DFT results

V_O defect in the interface region of a-ZrO2 on a-Al2O3, z = 1.1 Å into a-Al2O3 (z = 0 at interface 2), bonding neighbors: 2 Al, 1 Zr | TASK (remark: one site in one model; a metastable level in HSE06; the same calculation in HSE06 missed its lab check) | +1/0 CTL referenced to the VBM of amorphous ZrO2: 3.29 eV
V_O defect in the interface region of a-ZrO2 on a-SiO2, z = 2.7 Å into a-ZrO2 (z = 0 at interface 1), bonding neighbors: 3 Zr | DFT (r2SCAN) (remark: one site in one model; the glass itself may hold the carrier; includes a wider rearrangement of the stack; not converged with the cell's size; the same calculation in HSE06 missed its lab check) | +1/0 CTL referenced to the VBM of amorphous ZrO2: 3.89 eV